Computed values

## bare TiN(100) against amorphous SiO2 terminated by 4.1 OH per nm², initial uptake of MoOCl4 after the inhibitor acetylacetone (enol) (100 Pa; a full layer wherever it stays), gas-phase precursor at a pressure of 10 Pa
transition-state theory on optB88-vdW//r2SCAN+rVV10 (no better than guessing on published processes) results
remark: r2SCAN+rVV10 missed its lab check on sticking probabilities; first steps on ideal surfaces, not a film's selectivity; one patch of a glass that a learned potential made; the limits are for a further step that takes 1 s or no time; the slab has a lower form; this approach missed its lab check on selectivity; uptake on TiN(100) may be too high
lower-bound estimate of the decadic logarithm of the uptake-rate ratio of TiN(100) to SiO2 at 550 °C: -4.6
log10 of the TiN(100)/SiO2 uptake rate ratio, upper limit, at 550 °C: 2.4